Formula  Space group  Case  Theory  Result
Au6Sn2Si  P21/c  -  r2SCAN meta-GGA  states at Fermi level with spin-orbit coupling 0.37 per eV per atom
Sc2Cu2Sn  Cmmm  119Sn Mössbauer spectrum  r2SCAN meta-GGA  isomer shift against CaSnO3 or SnO2 (Sn) 1.77 mm/s; quadrupole splitting (Sn) -1.36 mm/s; field gradient Vzz (Sn) 16.4 ×10²¹ V/m²; field gradient's asymmetry (Sn) 0.10
trigonal Ti₂MnCo₃  P3̄m1  -  r2SCAN meta-GGA  bulk modulus 165 GPa
monoclinic La₆GeP₂Te₃  C2/m  -  r2SCAN+rVV10  mean interband ε2 from 800 to 2500 nm 3.9